At the HSE06 level, ErSc₂In₃Se₆ [C2/m] (remark: 4f levels left out) shows a computed Eg (direct) of 1.22 eV.

At the HSE06 level, RbHf₂Br₉ [P2/c] shows a computed Eg (direct) of 4.22 eV, a computed band gap in the presence of spin-orbit coupling of 3.98 eV and a computed smallest direct gap including spin–orbit coupling (SOC) of 4.06 eV.

At the HSE06 level, CrTiV₂O₁₀ [P4̄m2] shows a computed Eg (direct) of 2.57 eV and a computed band gap in the presence of spin-orbit coupling of 2.56 eV.

According to HSE06, C₉H₁₂Br₂CuN₄O₃ [P1̄] has a computed Eg (direct) of 2.68 eV.

At the HSE06 level, BaGeSi [P2₁3] shows a computed Eg (direct) of 0.45 eV, a computed band gap in the presence of spin-orbit coupling of 0.42 eV and a computed smallest direct gap including spin–orbit coupling (SOC) of 0.44 eV.

At the HSE06 level, Li₂MnAlS₄ [P2/m] shows a computed Eg (direct) of 0.98 eV.

At the HSE06 level, Sr₃Co₂NbO₉ [C2] shows a computed Eg (direct) of 1.23 eV.

At the HSE06 level, K₅AgBi₂ [R3̄m] shows a computed Eg (direct) of 0.98 eV, a computed band gap in the presence of spin-orbit coupling of 0.30 eV and a computed smallest direct gap including spin–orbit coupling (SOC) of 0.53 eV.

At the HSE06 level, AgMnHF₆ [P1] shows a computed Eg (direct) of 1.63 eV.

At the HSE06 level, RbNpNbO6 [Imma] shows a computed Eg (direct) of 3.23 eV.

According to GW (G0W0 from r2SCAN), Y2Zr2O7 [Fd-3m] has a computed Eg (direct) of 4.98 eV, a VBM quasiparticle weight Z of 0.77, a quasiparticle weight at the conduction band minimum of 0.82, a computed band gap in the presence of spin-orbit coupling of 4.94 eV and a computed smallest direct gap including spin–orbit coupling (SOC) of 4.96 eV.

At the HSE06 level, LaAg₅Te₄ [Immm] shows a computed Eg (direct) of 0.64 eV, a computed band gap in the presence of spin-orbit coupling of 0.50 eV and a computed smallest direct gap including spin–orbit coupling (SOC) of 0.50 eV.

At the HSE06 level, BiGa₂SbO₈ [Cmmm] shows a computed Eg (direct) of 1.64 eV, a computed band gap in the presence of spin-orbit coupling of 1.68 eV and a computed smallest direct gap including spin–orbit coupling (SOC) of 1.68 eV.

According to HSE06, RbHIF₇ [P1̄] has a computed Eg (direct) of 6.50 eV, a computed band gap in the presence of spin-orbit coupling of 6.10 eV and a computed smallest direct gap including spin–orbit coupling (SOC) of 6.13 eV.

According to HSE06, Na₂Pb₂O₃ [C2/m] has a computed Eg (direct) of 2.72 eV, a computed band gap in the presence of spin-orbit coupling of 2.27 eV and a computed smallest direct gap including spin–orbit coupling (SOC) of 2.74 eV.

According to HSE06, SrLaAgS₃ [Pnma] has a computed Eg (direct) of 2.70 eV and a computed band gap in the presence of spin-orbit coupling of 2.69 eV.

According to r2SCAN, Tl₂MgO₄ [Imma] has a computed Eg (direct) of 0.20 eV and a computed band gap in the presence of spin-orbit coupling of 0.16 eV.

According to HSE06, Na₃Ni(AsO₄)(CO₃) [P2₁/m] has a computed Eg (direct) of 5.23 eV.

At the HSE06 level, RuBr₄ [Cmmm] shows a computed Eg (direct) of 1.58 eV.

At the HSE06 level, BaZnOTe [Cmcm] shows a computed Eg (direct) of 2.55 eV, a computed band gap in the presence of spin-orbit coupling of 2.21 eV and a computed smallest direct gap including spin–orbit coupling (SOC) of 2.37 eV.

At the HSE06 level, CrTa2S6 [C2/m] shows a computed Eg (direct) of 0.46 eV and a computed band gap in the presence of spin-orbit coupling of 0.46 eV.

At the HSE06 level, Sr2CuAgP2 [P-6m2] shows a computed Eg (direct) of 1.08 eV and a computed band gap in the presence of spin-orbit coupling of 0.63 eV.

At the HSE06 level, SrFeOSe [Pnma] shows a computed Eg (direct) of 2.84 eV.

According to HSE06, LaGaSe₃ [C2/m] has a computed Eg (direct) of 1.98 eV and a computed band gap in the presence of spin-orbit coupling of 1.89 eV.